Calculated properties

an O vacancy with 2 N in place of 2 O beside it near the interface of amorphous SiO$_2$ on amorphous InGaZnO$_4$ (0.7 Å into the amorphous InGaZnO4 from interface 2) was studied in TASK (remark: one site in one model; its depth differs with its charge; the same calculation in HSE06 missed its lab check), where its defect level (+2/+1) above E$_V$ of a-InGaZnO$_4$ equals 0.23 eV, its defect level (+1/0) above E$_V$ of a-InGaZnO$_4$ equals 1.95 eV and its defect level (0/-2) above E$_V$ of a-InGaZnO$_4$ equals 2.39 eV.

Within ωB97X-D3(BJ), BBr$_3$ + GeH$_2$ → BBr$_2$GeH$_2$Br (insertion, gas phase) is found to have a d(B–Br) of the broken bond in the product of 3.56 Å, a B-Br Mayer BO (cleaved bond, product) of 0.02, a newly formed B–Ge bond distance in the product of 2.06 Å, a Mayer's bond order for the new boron-germanium bond in the reaction product of 0.94, a newly formed Ge–Br bond distance in the product of 2.30 Å and a Mayer's bond order for the new germanium-bromine bond in the reaction product of 1.01.

A Zn atom (bonded to 4 O; 2.59 Å from the defect) at interstitial H (charge +1; as a hydroxyl; nearest metals Zn at 2.4 Å, Ga at 2.4 Å, Zn at 2.6 Å, In at 2.7 Å and Ga at 3.3 Å) in amorphous In-Ga-Zn oxide (In:Ga:Zn = 1:1:4) was studied in DFT-r2SCAN (remark: such values missed their lab check; a learned potential made the glass; includes a lasting rearrangement of the glass), where its ⁶⁷Zn quadrupolar coupling constant C_Q equals 36.6 MHz and its EFG tensor asymmetry equals 0.17.

A surface Al atom (bonded to 5 O, and to N of the adsorbate; 1.6 Å below the adsorbate-free surface's top heavy atom) beside intact adsorbed pyridine on (1$\bar{1}$02) face of alpha-phase Al$_2$O$_3$, hydroxylated to 4.1 terminally bound and 4.1 bridge-bonded OH per nm² (coverage 0.82 per nm²) was studied in HSE06 ΔSCF on r2SCAN+rVV10 geometries (remark: its calibration, in a metal, may not carry over), where its Al 2p3/2 BE (vs. E$_{vac}$ of the adsorbate-free surface, one-point calibration to experiment) equals 79.03 eV.

the intermediate in the aqueous cleavage of the B-O bond of B(OH)2-OSi(OH)3 (a cluster model of borosilicate glass) by OH⁻ (4 further explicit waters, etchant at 1 mol/L, associative path; at this point: adduct) was studied in B3LYP-D4/C-PCM, where its length of the B–O bond to the leaving group equals 1.458 Å.

A Zr atom (in C6H18N3Zr; bonded to 3 N, and to 2 O of the surface) of the adsorbed product of the step O-Zr(NEtMe)3* + NH3 → O-Zr(NH2)(NEtMe)2* + HNEtMe (earlier: Zr(NEtMe)4 binds at O-H and loses NEtMe as HNEtMe) on SiO$_2$(101) (α-cristobalite, single SiOH: 4.9 nm⁻²) (coverage 0.61 per nm²) was studied in HSE06 ΔSCF on r2SCAN+rVV10 geometries (remark: not checked against measurements; the product may have lower forms; less sure for a transition metal in a compound), where its core-level Zr 3d5/2 binding-energy shift (relative to Zr bonded to 4 N in gaseous Zr(NEtMe)4) equals 1.04 eV.

Within r2SCAN on r2SCAN+rVV10 geometries, a Ni atom (in C5H5Ni; bonded to 5 C, and to 3 Si of the surface) of the adsorbed product of the step Si-H* + NiCp2 → Si-Ni(C5H5)* + CpH on Si(100)-(2×1) with the dangling bond of every dimer atom saturated by one H (coverage 0.85 per nm²) (remark: the product may have lower forms) is found to have an initial-state Bader charge of Ni (no core hole) of -0.12 e, a q$_{Bader}$(Ni) with the core hole (hole charge included) of 0.16 e and a Bader electron gain ΔN of the adsorbate in response to core ionization (overestimates the transferred charge) of 0.54.

An In atom (bonded to 5 O; 3.80 Å from the defect) at an O vacancy holding one H (charge -1; as H on metal; the missing O was bonded to 4 In; nearest metals In at 2.0 Å, In at 2.4 Å, Zn at 2.6 Å, In at 2.8 Å and In at 2.8 Å) in amorphous In-Ga-Zn oxide (In:Ga:Zn = 10:1:1) was studied in LAK on r2SCAN geometries (remark: such values missed their lab check, which had only other elements; a learned potential made the glass; it may ionize in a larger cell; metals trap two of the electrons, and in HSE06 such forms are almost never as stable as charge +1; includes a lasting rearrangement of the glass), where its ¹¹⁵In C_Q equals 192 MHz.

Re on Ti's site in rutile TiO2 (P42/mnm) (charge 0, spin 3/2, about D2h symmetry, nucleus: O with 3 Ti at 1.92 to 2.00 Å, 4.62 Å from the atom with the most spin, mean of 4 alike) was studied in DFT-HSE06 (remark: the sign means little, as η is near 1), where its ¹⁷O quadrupole coupling constant equals -1.64 MHz and its asymmetry parameter of the electric-field-gradient (EFG) tensor equals 0.97.

the reaction AlClI* → AlCl* + I* on Al-terminated NiAl(100) was studied in rev-vdW-DF2 (remark: this method puts whole depositions too far uphill), where its ΔE$_r$ (each adsorbed species calculated separately) equals -0.65 eV.

Within DFT-HSE06, a Si vacancy near the interface of HfO2/SiO2 on Si(001) (1.7 Å into the Si from interface 1, the upper (001) face of Si against SiO2, at a site bonded to 4 Si) (remark: one site in one model; a nearby site is lower; a lower state of another sort isn't counted; the defect moves or rebonds away from this site; includes a wider rearrangement of the stack; this method missed its lab check; includes rebonding) is found to have a defect level for the vertical transition from charge +1 to 0, measured from the silicon valence band edge of 0.94 eV, a Franck-Condon relaxation energy in charge state 0 after the vertical transition from +1 of 0.55 eV and a mass-weighted distortion ΔQ (+1/0) of 18.4 amu^½ Å.

Within DFT-PBEsol, Pca2₁ HfO$_2$ with 6.25% La on cation sites, compensated by vacancies on 1.56% of O sites ((001) film at 0% biaxial strain, one quasi-random Hf30La2O63 cell, uniform polarization reversal with oxygen crossing the cation planes, through Pbcm) (remark: not checked against measurements) is found to have a polarisation switching barrier of 155.3 meV per formula unit, an E$_{reversed}$ − E$_{initial}$ (dopants fixed in place) of 5.1 meV per formula unit and a spontaneous polarization P$_s$ (half the switched charge along c) of 66.7 μC/cm².